Task: estimate the DFT (PBEsol) result for an adsorbed Pd atom on Pd-terminated Pd2Si(11-20) (Fe2P structure) (ideal cut, lowest-energy termination) (remark: the same calculation in r2SCAN missed its lab check on pure metals' adatoms; a lower path may exist; this ideal face wouldn't be stable in equilibrium; the crystal distorts easily, so it may depend on the cell).
Answer: migration barrier perpendicular to [001] 1.34 eV

Task: estimate the r2SCAN+rVV10 on rev-vdW-DF2 geometries result for an ordered monolayer of the phosphonic acid C6H6F9O3P (R-PO(OH)2 → RPO3H* + H*, R = 1H,1H,2H,2H-perfluorohexyl, H* on a surface anion) on pristine m-HfO2(-111) (2.29 molecules per nm², 1 per cell) (remark: not checked against measurements; protons moved, so the layer isn't quite the equation's product).
Answer: grafting energy per molecule from the vapour onto the ungrafted surface (favourable when negative) -4.56 eV

Task: estimate the ωB97M-V/SMD//B3LYP-D4 with no outer waters result for [Pt(C2H4NO2)(H2O)2]+ (solvent: water) (square planar, singlet, ligand bound by 1 amine N and 1 carboxyl O; ligand, in any protonation state: glycinate).
Answer: highest occupied MO energy -9.809 eV, LUMO energy (may be a diffuse state) 0.497 eV, continuum solvation energy -379.4 kJ mol⁻¹ and dipole moment relative to the centre of mass 14.95 D

Task: estimate the transition-state theory on ωB97M-V//r2SCAN+rVV10 result for the reaction [C5H7O2]* + Ru(dmbd)(CO)3 → [C5H7O2]Ru(dmbd)(CO)2* + CO (Ru(dmbd)(CO)3 = tricarbonyl(2,3-dimethylbutadiene)ruthenium) at a full inhibitor layer of acetylacetone (enol) (bound by Hacac + NH2* → C5H7O2* + NH3; 3.4 per nm²), less one molecule per cell, on a-Si3N4 with 4.3 NH2/nm² and 4.3 NH/nm² (1.16 nm² cell, gas at 10 Pa) (remark: not checked against measurements; its edge-sharing tetrahedra may be unusually reactive; one patch of a glass that a learned potential made; the slab has a lower form; with estimated vibrations).
Answer: activation energy from the local Arrhenius slope for gaseous product desorption at 250 °C 0.16 eV and decadic logarithm of the rate constant for release of the gaseous product from the surface in s⁻¹ at 250 °C 12.7

Task: estimate the LAK on r2SCAN geometries result for an O atom (bonded to 2 Ga and 1 Zn; 3.23 Å from the defect) at interstitial H (charge -1; as a hydroxyl; nearest metals Ga at 2.3 Å, Ga at 2.5 Å, Zn at 2.8 Å, In at 2.9 Å and In at 3.0 Å) in amorphous-phase InGaZnO4 (remark: such values missed their lab check; a learned potential made the glass; it may ionize in a larger cell; metals trap two of the electrons, and in HSE06 such forms are almost never as stable as charge +1; includes a lasting rearrangement of the glass).
Answer: ¹⁷O quadrupole coupling constant (C_Q) -3.45 MHz

Task: estimate the r2SCAN + Kubo-Greenwood on PBEsol geometries result for randomly placed O atoms on N sites in Mo2N (space group I41/amd) (3.1 per 100 lattice sites, or 9% of the N sites, atoms at rest, averaged over directions) (remark: not checked against measurements; the extrapolation to zero broadening is over 20% unsure; may be somewhat high, as the method gives the perfect crystal a resistivity too; the perfect host distorts too; even the perfect host changes shape in PBEsol, so it may not keep this structure).
Answer: residual (zero-temperature) resistivity 20.8 μΩ cm and ratio of residual resistivity ρ0 to defect content 6.7 μΩ cm per % of sites

Q: What does transition-state theory on optB88-vdW//r2SCAN+rVV10 give for the reaction Hf(NMe2)4 → C8H23HfN4* + H* (by C-H scission; Hf(NMe2)4 = tetrakis(dimethylamido)hafnium) at a full inhibitor layer of butanethiol (bound by BuSH → C4H9S* + ½ H2; 5.6 per nm²), less one molecule per cell, on pristine Cu(110) (1.08 nm² cell, gas at 10 Pa) (remark: not checked against measurements; the inhibitors move aside, over an unknown barrier; with estimated vibrations)?
A: The Arrhenius activation energy at 250 °C, relative to the adsorbed state is 2.06 eV, the log10 of the rate constant from the adsorbed state in s⁻¹ at 250 °C is -10.0 and the log10 of the fraction of impinging molecules that react at 250 °C is -20.3.

Q: What does r2SCAN+rVV10 give for Mg-doped m-Hf0.5Zr0.5O2 (P21/c), 3.12 cat% Mg, with 1.56% compensating O vacancies (clamped to the polar phase's (111) plane at +2% biaxial strain, in its own lowest orientation, one quasi-random Zr16Hf15MgO63 cell)?
A: The average Bader charge per Mg atom is 1.77 e, the average Bader charge per Hf atom is 2.72 e, the average Bader charge per Zr atom is 2.68 e and the average Bader charge per O atom is -1.35 e.

Q: What does r2SCAN meta-GGA give for slip by 1/6[11-2] on (111) in AlAs (space group F-43m) (in the glide set, under 3% tensile strain along the plane's normal, counting the work against that constant stress) (remark: not checked against measurements)?
A: The unstable stacking fault energy γ_usf with relaxation only normal to the slip plane is 1245 mJ/m², the position of the unstable stacking fault as a fraction of the slip vector (normal relaxation only) is 0.5, the theoretical shear strength from the maximum slope of the γ-surface slip path, with relaxation only perpendicular to the slip plane is 17.52 GPa and the generalized stacking fault energy (GSFE) at the end of the slip path, relaxed only normal to the fault plane is 17.5 mJ/m².

Task: estimate the LC-ωPBE-D3(BJ)/SMD//B3LYP-D4 result for the breaking of the silicon-silicon bond in Si(SiH3)2(OH)-SiH3 (a molecular model of silicon) by liquid water (1 further explicit water, in pure water, direct path with no adduct) (remark: this method missed its lab check).
Answer: G(reactant complex) − G(separated reactants) at 25 °C 13.1 kJ mol⁻¹, Gibbs energy of the transition state relative to the separated reactants (Si-O forms, Si-Si breaks and H transfer, 25 °C) 143.9 kJ/mol and G_rel of the product complex (25 °C, reference: infinitely separated reactants) -59.5 kJ mol⁻¹

Task: estimate the r2SCAN meta-GGA result for migration of the nitrogen interstitial in rhombohedral LaAlO3 (space group R-3c) (path: the lowest for long-range travel, charge -1) (remark: rough, as the host's stress is far from linear; a rival form or path lies close; not checked against measurements).
Answer: pressure derivative of the migration barrier, dE_m/dP 1.6 Å³, rate of change of the diffusion barrier with equibiaxial tensile strain in the (001) plane 4 meV/%, minimum strain derivative of the migration barrier over orientations, uniaxial stress along [100] (tensile strain positive) -157 meV/% and maximum strain derivative of the migration barrier over orientations, uniaxial stress along [100] (tensile strain positive) 93 meV/%

Q: What does PBE0-D3(BJ)/SMD//B3LYP-D4 with no outer waters and a literature proton hydration energy give for the formation of [CrO4]²⁻(aq) and H⁺(aq) from [CrO3(OH)]⁻(aq) (remark: the same calculation in ωB97M-V/SMD missed its lab check; the method's mean absolute error on like measurements is 4.1 log units)?
A: The acidity constant pK_a at 25 °C is 11.6.

Task: estimate the r2SCAN on r2SCAN+rVV10 geometries result for one He atom in vitreous ZrO2 (at one cell's bottleneck, in a ring of 4 Zr and 4 O atoms, centred 1.55 Å from the nearest atom of the undisturbed glass, closest contact He to O 2.03 Å) (remark: not checked against measurements; a learned potential made the glass; bonds of the glass change).
Answer: permeation energy barrier ΔE_perm (top of the easiest pathway through the glass, with the free gas as zero) 1.81 eV and Ea for diffusion (highest transition state on the easiest route through the glass vs. the most stable site) 1.41 eV

Task: estimate the HSE06 on r2SCAN geometries result for a Zn atom (bonded to 5 O at 1.95 to 2.48 Å) in amorphous In-Ga-Zn-O (In:Ga:Zn = 1:1:4) (defect-free, quenched sample 4) (remark: such values missed their lab check; a learned potential made the glass; the sign means little, as η is near 1).
Answer: ⁶⁷Zn quadrupole coupling constant (C_Q) 9.5 MHz

Task: estimate the scalar-relativistic ωB97M-V result for an isolated pair of neutral Ca and I atoms (lowest electronic state found, relative to the separate atoms) (remark: not checked against measurements).
Answer: pair interaction energy at an interatomic distance of 0.25 Å 10840.8 eV, pair interaction energy at an interatomic distance of 0.3 Å 7056.0 eV, pair interaction energy at an interatomic distance of 0.35 Å 4761.9 eV, pair interaction energy at an interatomic distance of 0.4 Å 3349.8 eV, pair interaction energy at an interatomic distance of 0.45 Å 2442.2 eV and pair interaction energy at an interatomic distance of 0.5 Å 1830.8 eV

Q: What does r2SCAN meta-GGA give for Sr-doped m-ZrO2 (P21/c), 3.12 cat% Sr, with 1.56% compensating O vacancies (clamped to the polar phase's (001) plane at -2% biaxial strain, in its own lowest orientation, one quasi-random Zr31SrO63 cell) (remark: not checked against measurements)?
A: The energy relative to the polar orthorhombic Pca2_1 film is -27.1 meV per formula unit.